Simulation summary

Within WC, Mg<sub>2</sub>Ge<sub>4</sub>Te<sub>2</sub>SSe<sub>3</sub> (space group #8) (remark: doubtful: it includes the strain energy of another functional's geometry) is found to have an excess enthalpy over a mechanical mixture of Cm Mg<sub>2</sub>Ge<sub>4</sub>S<sub>3</sub>Se<sub>3</sub> and Cm Mg<sub>2</sub>Ge<sub>4</sub>Te<sub>3</sub>Se<sub>3</sub> of -5.035 meV/atom.